First-principles data

F (CN = 4) neighboring Ge and Sr (ZrO₂ host, Δμ(O) = −1.7 eV) by HSE06 → adiabatic detrapping energy of the first captured electron 1.25 eV, photoionization energy of the first trapped electron 2.71 eV
orthorhombic Li₂SiO₃ in Cmc2₁, neutral silicon vacancy by r²SCAN → change in net spin moment caused by a single vacancy 2 Bohr magnetons
magnesium-doped AlSb with a dopant concentration of 10^17.6 cm⁻³, annealed at 450 °C after growth at 540 °C, an anion share of 0.5 and a hydrogen partial pressure of 10^−1 bar by r2SCAN (remark: an upper limit) → compensating charge density (log10 of the value in cm⁻³) 12
beta-Na₂ThF₆ by r²SCAN → magnetization M 0.00 μB/atom
cubic La₂Pa₆As₇ in Fm3̄m by r²SCAN → ρ_calc 9.01 g cm⁻³, energy relative to competing phases 215 meV/atom, E_coh 5.49 eV per atom, total density of states (TDOS) at EF 0.97 per eV per atom
rhombohedral Ni₃GaBi₂ in R3̄m by r²SCAN → E_form -0.05 eV per atom
cubic RaPd₂ in Fd3̄m by PBE → E_form -0.47 eV per atom
Sr2MgTeO6 in C2/m by r²SCAN → ρ_calc 5.65 g cm⁻³, energy relative to competing phases -64 meV/atom, E_coh 5.01 eV per atom
monoclinic NaNbB₂O₆ in P2₁ by r²SCAN → cell volume per atom 12.6 Å³ per atom
orthorhombic LuSeF(010) surface in Cmcm by r2SCAN+rVV10 → surface energy per unit area 0.53 J m-2
cubic Rh₂As(111) surface in Fm3̄m by RPBE → H adsorption energy (RPBE) 0.24 eV, ΔE_CH₃* (RPBE) 1.03 eV, relative adsorption energy Ead(H) − Ead(CH₃) at the RPBE level -0.79 eV
Ti3Pt2Bi2 in I4/mmm by r2SCAN+rVV10 → cell volume per atom 20.1 Å³ per atom
Li3(SO4)Cl in P4/nmm, element: Li, temperature: 600, vacancies: 2 by PET-MAD, by classical dynamics → base-10 logarithm of the lithium tracer diffusivity D* (or its upper bound) at 600 K and 2% vacancies on the Li sublattice, by MD using a universal MLIP -5.81 cm²/s, log σ_ion (or upper bound) for Li from uMLIP MD at T = 600 K and 2% Li-site vacancy concentration -0.68 S/cm, Arrhenius barrier E_act for Li diffusion at a vacancy fraction of 2% on Li sites, by MD with a universal ML force field 0.46 eV
HgCo2S2 in I4/mmm by PBE → cell volume per atom 22.7 Å³ per atom
SiC: 4H-SiC with 2 C and 1 O added, and 1 Si removed, structure 36131b by r²SCAN → E − E_initial -5.43 eV
orthorhombic NdNiAl₄ in Cmcm, hydrogen interstitial by r²SCAN (remark: 4f moments left out) → binding energy Eb of one inserted H atom -0.17 eV, relaxation volume of one H interstitial 2.4 Å3, change in total magnetization of the cell upon insertion of one H atom 0.00 Bohr magnetons
trigonal CsCu₄Au₆ in P3̄1m by PBE → E_form 0.04 eV per atom
cubic PaAuHg₂ in Fm3̄m by r²SCAN → maximum local moment m_max 1.04 Bohr magnetons, μ_0M_s 0.00 T, abs(P(EF)) 0.0 %, magnetic energy difference ΔE = E_other − EFM (lowest-energy other order) -22 meV per magnetic atom
tetragonal DyNi₂BeSi in I4mm by r²SCAN → E_form -0.60 eV per atom
SrPtAl2 in Cmcm, (010) surface by RPBE → RPBE E_ads(N₂, molecular) -0.19 eV
cation-first InP on +1% strained Ge by HSE06 with PBE spin-orbit shift and PBE potential alignment (remark: positive if it keeps its carrier in the second material) → ΔEv 1.05 eV, conduction-band discontinuity ΔEC -0.0841 eV
monoclinic NaYTa₂N₄(101̄) surface in P2/m by PBE → surface energy per unit area 0.93 J m-2
MgMoB4 in P6/mmm by r²SCAN → E_form -0.32 eV per atom
crystal of AlSb grown at anion share 1 and a temperature of 900 °C, with beryllium doping of 10^19.3 per cm³ by r2SCAN → log₁₀ of the valence-band hole concentration in cm⁻³ 19.30, log₁₀ solid solubility (cm⁻³) 20.36, supersaturation expressed as a chemical potential difference -0.547 eV